1. tetragonal Ba2RhIr3Sn4 (space group P-4m2, #115): r2SCAN+SOC density of states N(E) averaged over approximately EF ± 0.4 eV 0.600 states/eV per atom
2. WMnRh6 (space group P4/mmm): r²SCAN density of states N(E) averaged over approximately EF ± 0.4 eV 0.786 states/eV per atom, spin polarisation of the electronic states near the Fermi level 18.72 %, largest on-site spin moment 3.887 Bohr magnetons
3. rhombohedral TaWMoCo9 (space group R3m, #160), Nb_Ta center, 1/4 substitution: r2SCAN+SOC density of states N(E) averaged over approximately EF ± 0.4 eV 0.837 states/eV per atom
4. rhombohedral ordered CaMg1.5Zn0.5 (space group R-3m, #166): HSE06 density of states N(E) averaged over approximately EF ± 0.4 eV 0.536 states/eV per atom
5. monoclinic Mg13Co (space group C2/m, #12): r2SCAN-L density of states N(E) averaged over approximately EF ± 0.4 eV 0.412 states/eV per atom
6. tetragonal Li2Cd2Ti (space group P4/m, #83): LDA density of states N(E) averaged over approximately EF ± 0.4 eV 0.796 states/eV per atom, spin polarisation of the electronic states near the Fermi level 23.17 %, largest on-site spin moment 1.141 Bohr magnetons
7. tetragonal TaW2Mo2Si10 (space group I4/mmm, #139), Sb_Si center (next to 1 Mo, 5 Si and 4 W), x_Sb = 10%: r²SCAN density of states N(E) averaged over approximately EF ± 0.4 eV 0.235 states/eV per atom
8. monoclinic Ho2CP2O2 (space group C2/m, #12): r²SCAN density of states N(E) averaged over approximately EF ± 0.4 eV 0.872 states/eV per atom, spin polarisation of the electronic states near the Fermi level -94.62 %, largest on-site spin moment 3.868 Bohr magnetons
9. AlB2-type niobium diboride, La_Nb center, 1/8 substitution: vdW-DF3-opt1 density of states N(E) averaged over approximately EF ± 0.4 eV 0.355 states/eV per atom
10. hexagonal W2TiMoTe8 (space group P-6m2, #187), Te_i^{0} center, supercell size: 36 atoms: r2SCAN-L (remark: doubtful: the cells may differ in a second way, such as a distortion that only some of them made, so their differences needn't come from the stated change) density of states N(E) averaged over approximately EF ± 0.4 eV 0.246 states/eV per atom
11. orthorhombic ordered Zr0.5Ti0.5V2N (space group Imma, #74): PBEsol density of states N(E) averaged over approximately EF ± 0.4 eV 0.824 states/eV per atom, alloy formation enthalpy from the P4/nmm parent compounds TiV2N and ZrV2N 30.42 meV/atom
12. Pt12AgZn3 (space group P4/mmm), neutral Ag-on-Zn antisite (site 1 of 2), 32-atom cell: PBEsol density of states N(E) averaged over approximately EF ± 0.4 eV 0.790 states/eV per atom
13. hexagonal HfW2 (space group P63/mmc, #194): SCAN+rVV10 density of states N(E) averaged over approximately EF ± 0.4 eV 0.512 states/eV per atom
14. NiAl2O4 (space group I41/amd), Ta substituting for Al, 1 in 8: TM density of states N(E) averaged over approximately EF ± 0.4 eV 0.197 states/eV per atom, spin polarisation of the electronic states near the Fermi level -99.45 %, net magnetic moment of the simulation cell (spin only) 6 Bohr magnetons, largest on-site spin moment 1.485 Bohr magnetons
15. hexagonal Mn3Cu4Ge2 (space group P-62m, #189), Si_Ge center, 1/6 substitution: PBEsol density of states N(E) averaged over approximately EF ± 0.4 eV 0.601 states/eV per atom, spin polarisation of the electronic states near the Fermi level -32.44 %, net magnetic moment of the simulation cell (spin only) 26.65 Bohr magnetons, largest on-site spin moment 2.977 Bohr magnetons
16. hexagonal MnFe6Ga (space group P-6m2, #187), Au_Fe center (site 2 of 2), 1/18 substitution: r²SCAN density of states N(E) averaged over approximately EF ± 0.4 eV 0.718 states/eV per atom, spin polarisation of the electronic states near the Fermi level -54.07 %, net magnetic moment of the simulation cell (spin only) 54 Bohr magnetons, largest on-site spin moment 3.495 Bohr magnetons
17. AgGaTe2 (space group R3m), neutral Te vacancy (next to 1 Ag and 3 Ga), 28-atom cell: PBEsol density of states N(E) averaged over approximately EF ± 0.4 eV 0.445 states/eV per atom
18. hexagonal Y3RhAgPdGa3 (space group P-6, #174): HSE06 density of states N(E) averaged over approximately EF ± 0.4 eV 0.575 states/eV per atom, frequency of the highest optical mode at Γ in the computed cell 185.6 1/cm
19. tetragonal SrInBi2 (space group P4/mmm, #123), Vac_In^{0} center, supercell size: 32 atoms: r2SCAN+SOC density of states N(E) averaged over approximately EF ± 0.4 eV 0.446 states/eV per atom
20. tetragonal AgCu3Zn4 (space group P4/mmm, #123), Vac_Zn^{0} center, supercell size: 32 atoms: LDA density of states N(E) averaged over approximately EF ± 0.4 eV 0.260 states/eV per atom
21. Sr2ZnGa3Al4 (space group P-4m2): PBEsol density of states N(E) averaged over approximately EF ± 0.4 eV 0.255 states/eV per atom
22. orthorhombic Sc4PdGa3 (space group Pmm2, #25), Sc_Ga^{0} center (site 2 of 3), supercell size: 32 atoms: LDA density of states N(E) averaged over approximately EF ± 0.4 eV 0.874 states/eV per atom
23. tetragonal CaPtPdAl2 (space group P4/nmm, #129), Pt_Al^{0} center (4-fold site), supercell size: 30 atoms: PBEsol density of states N(E) averaged over approximately EF ± 0.4 eV 0.460 states/eV per atom
24. orthorhombic VWMo2Si8 (space group Cmm2, #35): HISS+SOC density of states N(E) averaged over approximately EF ± 0.4 eV 0.202 states/eV per atom